DFT results

| Compound | Space group | Functional | Remark | Result |
|---|---|---|---|---|
| CuZn₃InS₅ | P1 | DFT (r2SCAN) | signs depend on the cell's orientation | r11^el -0.70 pm/V; r21^el 0.07 pm/V; r31^el 0.11 pm/V; r42^el 0.66 pm/V; r53^el 0.11 pm/V; r23^el 0.66 pm/V |
| BaAu₂SiSe₃S | P1 | r2SCAN and r2SCAN+rVV10 | signs depend on the cell's orientation | r21^el -1.13 pm/V; r31^el 1.06 pm/V; r62^el -0.98 pm/V; r53^el 0.87 pm/V; r12^el -0.28 pm/V; r22^el 0.13 pm/V |
| K₃LiP₂O₇ | C222₁ | DFT (r2SCAN) | signs depend on the cell's orientation | r41^el -0.03 pm/V; r52^el -0.03 pm/V; r63^el -0.03 pm/V |
| ordered Cd₀.₅Zn₀.₅Te | Cm | r2SCAN and r2SCAN+rVV10 | signs depend on the cell's orientation | r11^el -4.36 pm/V; r42^el 3.59 pm/V; r23^el 3.63 pm/V; r31^el 2.61 pm/V; r53^el 2.63 pm/V; r33^el -2.16 pm/V |
| La₂TeO₆ | P2₁2₁2₁ | DFT (r2SCAN) | signs depend on the cell's orientation | r63^el 0.05 pm/V; r52^el 0.04 pm/V; r41^el 0.05 pm/V |
| Al4SnO7 | Pmn21 | DFT (r2SCAN) | signs depend on the cell's orientation | r33^el 0.28 pm/V; r42^el -0.15 pm/V; r13^el -0.05 pm/V; r51^el -0.05 pm/V; r23^el -0.14 pm/V |
| beta-Li₃PO₄ | Pmn2₁ | DFT (r2SCAN) | signs depend on the cell's orientation | r33^el 0.16 pm/V; r13^el 0.04 pm/V; r23^el 0.10 pm/V; r51^el 0.04 pm/V; r42^el 0.10 pm/V |
| Y2AgAuO4 | P-6m2 | DFT (r2SCAN) | signs depend on the cell's orientation | r22^el -0.09 pm/V |
| ZrP₂S₆ | Fdd2 | r2SCAN and r2SCAN+rVV10 | signs depend on the cell's orientation | r23^el 3.32 pm/V; r33^el -1.83 pm/V; r42^el 2.72 pm/V; r13^el 0.30 pm/V; r51^el 0.20 pm/V |
| In2S3 | Cmc21 | r2SCAN and r2SCAN+rVV10 | signs depend on the cell's orientation | r23^el 0.97 pm/V; r33^el -0.67 pm/V; r42^el 0.76 pm/V; r51^el 0.05 pm/V; r13^el 0.05 pm/V |
| CuZn2AlTe4 | I-42m | r2SCAN and r2SCAN+rVV10 | signs depend on the cell's orientation | r41^el -2.73 pm/V; r63^el -2.72 pm/V |
| Bi4V2O11 | Cm | DFT (r2SCAN) | signs depend on the cell's orientation | r11^el -0.95 pm/V; r62^el -0.72 pm/V; r33^el 1.19 pm/V; r21^el -0.70 pm/V; r42^el 0.81 pm/V; r31^el 0.30 pm/V |
| Sr2MgBi2 | Cmc21 | r2SCAN and r2SCAN+rVV10 | signs depend on the cell's orientation | r23^el 0.88 pm/V; r42^el 0.87 pm/V; r33^el 1.04 pm/V; r13^el -0.27 pm/V; r51^el -0.28 pm/V |
| CdBeSe2 | I-42d | DFT (r2SCAN) | signs depend on the cell's orientation | r63^el -1.55 pm/V; r41^el -1.67 pm/V |
| Ag₃GeF₇ | Cm | DFT (r2SCAN) | signs depend on the cell's orientation | r31^el 2.23 pm/V; r33^el -3.86 pm/V; r13^el -1.71 pm/V; r51^el -1.63 pm/V; r53^el 2.33 pm/V; r23^el 0.92 pm/V |
| ordered Mg₀.₄Cd₀.₆Te₀.₂S₀.₈ | I-4m2 | r2SCAN and r2SCAN+rVV10 | signs depend on the cell's orientation | r13^el 1.41 pm/V; r51^el 1.47 pm/V |
| BaMg₂Al₂N₄ | Cm | DFT (r2SCAN) | signs depend on the cell's orientation | r62^el -1.13 pm/V; r21^el -1.20 pm/V; r33^el 0.67 pm/V; r31^el 0.42 pm/V; r53^el 0.41 pm/V; r11^el 0.70 pm/V |
| ZnAlAsSe | R3m | DFT (r2SCAN) | signs depend on the cell's orientation | r33^el -2.13 pm/V; r22^el 1.54 pm/V; r51^el 1.25 pm/V; r13^el 1.27 pm/V |
| BaGaF₅ | P2₁2₁2₁ | DFT (r2SCAN) | signs depend on the cell's orientation | r52^el -0.08 pm/V; r41^el -0.07 pm/V; r63^el -0.08 pm/V |
| AuPS₂ | Pm | r2SCAN and r2SCAN+rVV10 | signs depend on the cell's orientation | r42^el -0.90 pm/V; r31^el -2.50 pm/V; r53^el -1.92 pm/V; r11^el 1.38 pm/V; r23^el -0.65 pm/V; r62^el -0.36 pm/V |
| Ba₂BiVO₆ | Cmc2₁ | DFT (r2SCAN) | signs depend on the cell's orientation | r13^el 0.53 pm/V; r42^el 0.24 pm/V; r23^el 0.29 pm/V; r51^el 0.46 pm/V; r33^el -0.53 pm/V |
| AgTaP₂O₆(P₂O₇) | P2₁2₁2₁ | DFT (r2SCAN) | signs depend on the cell's orientation | r52^el 0.03 pm/V; r63^el 0.03 pm/V; r41^el 0.03 pm/V |
| MgInGaSe4 | I-4 | r2SCAN and r2SCAN+rVV10 | signs depend on the cell's orientation | r63^el -3.09 pm/V; r41^el -2.98 pm/V; r13^el 0.93 pm/V; r51^el 0.89 pm/V |
| NbRhSn | F-43m | DFT (r2SCAN) | signs depend on the cell's orientation | r41^el -1.48 pm/V |
| YCuSc4S8 | R3m | DFT (r2SCAN) | signs depend on the cell's orientation | r33^el -5.19 pm/V; r51^el 2.45 pm/V; r22^el -2.15 pm/V; r13^el 2.42 pm/V |
| AgInGeSe4 | I-4 | r2SCAN and r2SCAN+rVV10 | signs depend on the cell's orientation | r41^el 3.35 pm/V; r63^el 3.41 pm/V; r51^el -1.67 pm/V; r13^el -1.70 pm/V |
| CaGaO(BO₃) | Ccc2 | DFT (r2SCAN) | signs depend on the cell's orientation | r33^el 0.43 pm/V; r23^el -0.23 pm/V; r42^el -0.21 pm/V; r13^el -0.33 pm/V; r51^el -0.32 pm/V |
| ordered ZnSe₀.₅S₀.₅ | P-4m2 | DFT (r2SCAN) | signs depend on the cell's orientation | r51^el -1.73 pm/V; r13^el -1.73 pm/V |
| kesterite Cu₂ZnGeS₄ | - | DFT (r2SCAN) | signs depend on the cell's orientation | r41^el 2.16 pm/V; r63^el 2.15 pm/V; r51^el 1.44 pm/V; r13^el 1.43 pm/V |
| CaBiGaB2O7 | Cmm2 | DFT (r2SCAN) | signs depend on the cell's orientation | r51^el -0.48 pm/V; r13^el -0.47 pm/V; r42^el 0.10 pm/V; r23^el 0.10 pm/V; r33^el 0.13 pm/V |
| GaSiAsSe | P3m1 | r2SCAN and r2SCAN+rVV10 | signs depend on the cell's orientation | r51^el -0.23 pm/V; r13^el -0.16 pm/V; r22^el -0.19 pm/V; r33^el 0.67 pm/V |
| Na6PbO5 | I4mm | DFT (r2SCAN) | signs depend on the cell's orientation | r33^el -1.68 pm/V; r13^el -0.55 pm/V; r51^el -0.57 pm/V |